compound  space group  theory  average electron effective mass [m₀]
orthorhombic Na2GeS3  Aea2  r²SCAN, without spin-orbit coupling, over all directions  0.72
Sr2AlSbO6  Fm-3m  r²SCAN, without spin-orbit coupling, over all directions  0.34